DFT results

Task: estimate the PBEsol ΔSCF on r²SCAN+rVV10 geometries result for a surface O atom (bonded to 3 Zn, and to Si of the adsorbate; 1.6 Å below the adsorbate-free surface's top heavy atom) beside intact adsorbed SiCl4 on bare, unpassivated amorphous InGaZnO4 (adsorbed at an areal density of 0.86/nm²) (remark: its lab check passed, but had no case like this; one small patch, and a learned potential made the glass; at best metastable, as a reacted form is lower).
Answer: O 1s core-electron binding energy (CEBE) from the adsorbate-free substrate's vacuum level on a scale anchored to one measured line 537.41 eV and ΔBE(O 1s) vs. the substrate peak 1.32 eV

Task: estimate the HSE06 ΔSCF on r²SCAN+rVV10 geometries result for a surface O atom (bonded to H and Si, and to Hf of the adsorbate; donating an H bond to O; 0.1 Å below the adsorbate-free surface's top heavy atom) beside the adsorbed product of the step O-HfCl3* + H2O2 → O-HfCl2(OOH)* + HCl (earlier: HfCl4 binds at O-H and loses Cl as HCl) on hydroxylated α-cristobalite SiO2(101) (single silanols, 4.9 OH/nm²) (adsorbed at an areal density of 0.61/nm²) (remark: its lab check passed, but had no case like this; the product may have lower forms).
Answer: O 1s core-electron binding energy (CEBE) from the adsorbate-free substrate's vacuum level on a scale anchored to one measured line 539.46 eV and ΔBE(O 1s) vs. the substrate peak 1.51 eV

Task: estimate the PBEsol ΔSCF on r²SCAN+rVV10 geometries result for a surface O atom (bonded to 2 Hf, and to Al of the adsorbate; level with the adsorbate-free surface's top heavy atom) beside intact adsorbed AlMe2Cl on bare monoclinic HfO2(-111) (coverage 0.76 per nm²) (remark: its lab check passed, but had no case like this).
Answer: O 1s core-electron binding energy (CEBE) from the adsorbate-free substrate's vacuum level on a scale anchored to one measured line 535.53 eV and ΔBE(O 1s) vs. the substrate peak -0.12 eV

Task: estimate the r²SCAN ΔSCF on r²SCAN+rVV10 geometries result for a surface O atom (bonded to 3 Al; accepting an H bond from O; 2.9 Å below the adsorbate-free surface's top heavy atom) beside reacted CF3COOH (split into C2F3O2 (on Al) and H (on O)) on a-Al2O3 functionalized with OH at 7.2 groups/nm² (adsorbed at an areal density of 0.90/nm²) (remark: its lab check passed, but had no case like this; one small patch, and a learned potential made the glass; the surface is metastable, as it has a lower form; other products may be lower).
Answer: O 1s core-electron binding energy (CEBE) from the adsorbate-free substrate's vacuum level on a scale anchored to one measured line 536.27 eV, ΔBE(O 1s) vs. the substrate peak 0.24 eV, initial-state component of the O 1s binding energy shift with respect to the substrate line 0.15 eV and core-hole screening contribution to the O 1s BE shift relative to the substrate signal 0.09 eV